Ni substituting for Al at the metastable form of the coincidence interface of NiAl(110) with N-terminated wurtzite AlN(000-1), minimum-energy site, 1 antisite/0.93 nm², supercell matching 8:11 surface cells, rotation θ = 12.4°, ε(AlN) = 3.7%, -2.7% by DFT-r2SCAN (remark: an idealized interface, with no sites tried inside the AlN; the clean interface may be only metastable) → nearest-neighbour Ni-Ni distance of the antisite atom 2.40 Å, Ni antisite to nearest Al separation 2.44 Å, Ni-antisite Bader charge -0.72 e, Hirshfeld spin moment of the Ni antisite atom 0.00 μB, Voronoi volume at the Ni antisite site 11.5 Å^3